Simulation summary

Formula & System & Method & Displacement of H along the outward surface normal after 39.58 fs [angstrom] & Displacement of H along the outward surface normal after 48.86 fs [angstrom] \\
\hline
HCl-treated Si(111) (starting termination of one H per top Si, uptake of 5.2 HCl per nm²) & recoil ejection of H from the surface, 4.203 eV H recoil perpendicular to and away from the surface, site 2.27 Å below the outermost atom, 1 H–Si surface bond, cell area 1.15 nm², 0 K, one run & r²SCAN molecular dynamics & 3.55 & 4.06 \\